First-principles data

FeBi2SnO6 (010) (P2_1/c) (thickness t = 12.0 Å) was studied in SevenNet-0 (machine-learned potential), where its surface energy σ equals 0.59 J/m^2.
ordered PbSe0.5Te0.5 (001) (P4/nmm) (thickness t = 12.6 Å) was studied in DFT-LDA (remark: doubtful: it includes the strain energy of another functional's geometry), where its surface energy σ equals 0.31 J/m^2.
The (100) surface of Pd7InSb2 (I4/mmm) (4.0 Å film) was studied in DFT (PBEsol), where its surface energy σ equals 1.31 J/m^2.
Ti4NiZn (110) (P4/mmm) (thickness t = 4.2 Å) was studied in SG4, where its surface energy σ equals 2.09 J/m^2.
TaPt (001) (Pmma) (thickness t = 14.9 Å) was studied in DFT (PBEsol), where its surface energy σ equals 2.62 J/m^2.
ReSeTe (001) (F-43m) (thickness t = 10.2 Å) was studied in DFT (PBEsol), where its surface energy σ equals 0.63 J/m^2.
The (100) surface of Ni2AuZn (Pmmn) (4.2 Å film) was studied in PET-OMat-S (machine-learned potential), where its surface energy σ equals 1.27 J/m^2.
Within PET-MAD-S 1.6 (machine-learned potential), Ba6PtAs2 (010) (C2/m) (thickness t = 9.2 Å) is found to have a surface energy σ of 0.51 J/m^2.
Within r2SCAN+rVV10, the (001) surface of FeP4 (C2221) (10.9 Å film) is found to have a surface energy σ of 1.48 J/m^2.
BaCa2P2 (10-11) (P-3m1) (thickness t = 3.6 Å) was studied in vdW-DF2 (remark: doubtful: it includes the strain energy of another functional's geometry), where its surface energy σ equals 0.51 J/m^2.
Ti4VFe5 (110) (P4/mmm) (thickness t = 8.2 Å) was studied in r2SCAN meta-GGA (remark: doubtful), where its surface energy σ equals 2.28 J/m^2.
The (11-20) surface of UCu2P2 (P-3m1) (5.8 Å film) was studied in DFT-LDA (remark: doubtful: it includes the strain energy of another functional's geometry), where its surface energy σ equals 1.57 J/m^2.
Within DFT (PBEsol), the (100) surface of HfTa2N (P4/nmm) (6.5 Å film) is found to have a surface energy σ of 2.81 J/m^2.
Within HSE06 hybrid DFT, Sc3FeGa3Sn2 (10-10) (P-62m) (thickness t = 6.0 Å) (remark: doubtful: it includes the strain energy of another functional's geometry) is found to have a surface energy σ of 1.04 J/m^2.
Within PBEsol+U, HoTiGe (001) (P4/nmm) (thickness t = 7.6 Å) (remark: doubtful: it includes the strain energy of another functional's geometry) is found to have a surface energy σ of 1.73 J/m^2.
Within HISS, Ca2Cu2Sn (010) (C2/c) (thickness t = 11.2 Å) (remark: doubtful: it includes the strain energy of another functional's geometry) is found to have a surface energy σ of 0.81 J/m^2.
Ca2Cu4SiGe (10-10) (P-3m1) (thickness t = 3.5 Å) was studied in r2SCAN meta-GGA, where its surface energy σ equals 1.39 J/m^2.
The (010) surface of Cd3SSeTe (Cc) (11.3 Å film) was studied in r2SCAN+D4, where its surface energy σ equals 0.39 J/m^2.
Within HSE06 hybrid DFT, Y5CuIn4 (110) (P4/mmm) (thickness t = 9.9 Å) (remark: doubtful: it includes the strain energy of another functional's geometry) is found to have a surface energy σ of 0.95 J/m^2.
Within PET-OMAD-S (machine-learned potential), InAlTe3 (010) (Cc) (thickness t = 12.9 Å) is found to have a surface energy σ of 0.33 J/m^2.
Bi2Se3 (0001) (R-3c) (thickness t = 6.5 Å) was studied in HSE06 hybrid DFT, where its surface energy σ equals 0.27 J/m^2.
GaAl2As3 (100) (Pmn2_1) (thickness t = 6.0 Å) was studied in DFT-LDA (remark: doubtful: it includes the strain energy of another functional's geometry), where its surface energy σ equals 0.94 J/m^2.
Ti3Mo2 (0001) (R-3m) (thickness t = 9.1 Å) was studied in HSE06 hybrid DFT (remark: doubtful: it includes the strain energy of another functional's geometry), where its surface energy σ equals 2.58 J/m^2.
Ta3VW4 (110) (P4/mmm) (thickness t = 11.2 Å) was studied in r2SCAN+D3(BJ)-ATM+SOC (remark: doubtful: it includes the strain energy of another functional's geometry), where its surface energy σ equals 3.35 J/m^2.
Within PBEsol+D3, ordered AlAs0.6Sb0.4 (010) (Cm) (thickness t = 4.2 Å) (remark: doubtful: it includes the strain energy of another functional's geometry) is found to have a surface energy σ of 0.71 J/m^2.
Within DFT (PBEsol), La2AgCu (110) (P4/mmm) (thickness t = 5.2 Å) is found to have a surface energy σ of 0.90 J/m^2.
Within HSE03, BaSrPt (11-20) (P3m1) (thickness t = 6.6 Å) (remark: doubtful: it includes the strain energy of another functional's geometry) is found to have a surface energy σ of 0.51 J/m^2.
Within r2SCAN meta-GGA, Cu2InAlTe4 (100) (I-4) (thickness t = 9.1 Å) is found to have a surface energy σ of 0.64 J/m^2.
Ta2RuN3 (10-10) (P-62m) (thickness t = 17.7 Å) was studied in mBEEF (remark: doubtful: it includes the strain energy of another functional's geometry), where its surface energy σ equals 2.82 J/m^2.
Within DFT-LDA, Ca2MgS3 (100) (Immm) (thickness t = 11.6 Å) (remark: doubtful: it includes the strain energy of another functional's geometry) is found to have a surface energy σ of 1.09 J/m^2.
Within DFT-LDA, Rb2NaRhCl6 (10-10) (P-3m1) (thickness t = 12.0 Å) (remark: doubtful: it includes the strain energy of another functional's geometry) is found to have a surface energy σ of 0.15 J/m^2.
The (10-10) surface of Sc2HfZn6 (P6/mmm) (19.3 Å film) was studied in PET-OMAD-S (machine-learned potential), where its surface energy σ equals 1.56 J/m^2.